First-principles data

TaRh3Ge3 [P1] by r²SCAN → theoretical density 10.48 g cm⁻³, energy above the convex hull of competing phases 71 meV atom⁻¹, atomisation energy per atom 5.64 eV per atom, density of states at the Fermi level 0.25 per eV per atom
NiCa₆NaGe₂O₁₂ [R32] by r²SCAN → calculated band gap 0.73 eV
NbAu7 [Pmmm] by r²SCAN → theoretical density 17.27 g cm⁻³, atomisation energy per atom 3.81 eV per atom, density of states at the Fermi level 0.424 per eV per atom
MoSnN₂ [P2₁/m] by r2SCAN+rVV10 → V/N 13.1 A^3/atom